Simulation summary

Q: What does DFT (PBEsol) give for neutral Co on the Au site (CoAu) in Sc5Co2Au intermetallic (space group Fmmm, orthorhombic) (32-atom cell, from the pure elements)?
A: The defect formation enthalpy ΔH_f is 1.54 eV.

Q: What does DFT (PBEsol) give for neutral Cr on the Cu site (CrCu) in Cu2Cr3SbSe8 (space group R-3m, rhombohedral) (28-atom cell, from the pure elements)?
A: The defect formation enthalpy ΔH_f is 0.32 eV.

Task: estimate the DFT (r2SCAN) result for a neutral vacancy on the Zn sublattice (VZn) in Au10Zn2Bi intermetallic (space group P-1, triclinic) (26-atom cell, from the pure elements).
Answer: defect formation enthalpy ΔH_f 0.81 eV

Task: estimate the DFT (PBEsol) result for a neutral vacancy on the Sr sublattice (VSr) in Ba2SrZn2Ga2 intermetallic (space group R-3m, rhombohedral) (28-atom cell, from the pure elements).
Answer: defect formation enthalpy ΔH_f 2.97 eV

Q: What does hybrid DFT (HSE06) give for a neutral As vacancy (site 2 of 4) in InGa6As7 (space group I-4m2) (28-atom cell, from the pure elements) (remark: doubtful: it includes the strain energy of another functional's geometry)?
A: The defect formation enthalpy ΔH_f is 3.51 eV.

Task: estimate the DFT (PBEsol) result for a neutral vacancy on the La sublattice (VLa) (next to 1 Ir, 2 Pd and 3 Te) in lanthanum iridium palladium telluride La4IrPdTe2 (space group P2/m, monoclinic) (32-atom cell, from the pure elements).
Answer: defect formation enthalpy ΔH_f 3.37 eV

Task: estimate the r2SCAN+SOC result for a neutral V vacancy (site 1 of 2) in TaNb3V2C3 (space group P3m1) (36-atom cell, from the pure elements) (remark: doubtful: it includes the strain energy of another functional's geometry).
Answer: defect formation enthalpy ΔH_f 4.41 eV

Task: estimate the DFT (LDA) result for a neutral Te vacancy (4-fold site) in Cs2Te3 (space group Immm) (35-atom cell, Cs-rich) (remark: doubtful: it includes the strain energy of another functional's geometry).
Answer: defect formation enthalpy ΔH_f 0.52 eV

Task: estimate the r2SCAN+rVV10 result for neutral Te on the Se site (TeSe) in Pb6S3Se2Te (space group P-3m1, trigonal) (36-atom cell, from the pure elements).
Answer: defect formation enthalpy ΔH_f 0.52 eV

Task: estimate the r2SCAN+SOC result for a neutral Pt vacancy (10-fold site) in MoPt2Si3 (space group Pmc21) (24-atom cell, from the pure elements).
Answer: defect formation enthalpy ΔH_f 2.40 eV

Task: estimate the PET-OMAD-S (machine-learned potential) result for neutral Ag on the Cu site (AgCu) (12-fold site) in silver copper phosphide AgCu5P (space group P4/mmm, tetragonal) (28-atom cell, from the pure elements).
Answer: defect formation enthalpy ΔH_f 0.15 eV

Task: estimate the rMS-RPBEl result for a neutral vacancy on the S sublattice (VS) in a sheet of ordered NiSe1.5S0.5 (36-atom cell, from the pure elements) (remark: doubtful: it includes the strain energy of another functional's geometry).
Answer: defect formation enthalpy ΔH_f 0.66 eV